## monoclinic sodium antimony disulfide (No. 15)
r2SCAN results
ΔHf: -0.81 eV atom⁻¹

## Bi2TeS2 (R-3m), (0001) surface
r2SCAN results
γ_surf: 0.03 J/m^2

## CrGa5Mn4Li5Te15 (No. 8)
r2SCAN results
ΔHf: -0.64 eV atom⁻¹

## Al4AgCs3O8 (No. 29)
r2SCAN results
ρ_calc: 4.71 g/cm³
energy relative to competing phases: 73 meV atom⁻¹
E_coh: 5.18 eV atom⁻¹

## Ba3Pd3Al2 (P-62m)
vdW-DF3-opt2 results
ρ_calc: 5.60 g/cm³
energy relative to competing phases: 96 meV atom⁻¹
N(EF): 0.63 per eV per atom

## Ni4Si (I4/m)
linear response in r²SCAN results
electron-phonon coupling parameter λel-ph: 0.17

## Sn2ZnO3 (No. 44)
r²SCAN+rVV10 results
calculated band gap: 1.80 eV

## ordered TiGe0.25Si0.75 (No. 11), (011) surface
r2SCAN results
γ_surf: 1.88 J/m^2

## Pt2MgBaO6 (No. 62)
r2SCAN results
bulk modulus: 134 GPa

## MgCdSb4 (F222), temperature: 300
r²SCAN+rVV10 results
lattice contribution to the thermal conductivity at 300 K, maximized over direction (Boltzmann equation, r2SCAN functional): 2.91 W/mK
mean κ_lat at 300 K with no phonon–isotope scattering (r2SCAN phonon BTE): 2.35 W/mK
four-phonon contribution to the total scattering rate of heat-carrying phonons at 300 K (BTE, r2SCAN): 14.6 %
cutoff MFP giving half of the total lattice thermal conductivity at 300 K by the BTE with the r2SCAN meta-GGA: 46.8 nm
a-axis lattice thermal conductivity at 300 K (r2SCAN, phonon BTE): 2.43 W/mK
κL along b at 300 K (r2SCAN, phonon BTE): 1.66 W/mK

## CdCuLa6 (No. 174)
r2SCAN results
magnetic moment: 0.00 μB/atom

## ThOs2P2 (Pnma)
r2SCAN results
atomic volume: 16.6 Å³ per atom